Calculated properties

[optB88-vdW] SnPtS2Se2 (Pm), Ga substituting for Sn, 1 in 4 (remark: doubtful: it includes the strain energy of another functional's geometry): ΔE_sub = 0.21 eV
[SevenNet-l3i5 (machine-learned potential)] Ti3NbSi8 (Cm), Hf substituting for Ti (site 1 of 2), 1 in 6: ΔE_sub = 0.05 eV
[PET-MAD-S 1.6 (machine-learned potential)] ordered TiSi0.75Ge0.25 (Fmmm), scandium substitutional on titanium (site 2 of 2), 1 out of 16: ΔE_sub = 0.17 eV
[DFT-r2SCAN] manganous oxide (MnO) (R-3m), chlorine substitutional on oxygen, 1 out of 14: ΔE_sub = 4.36 eV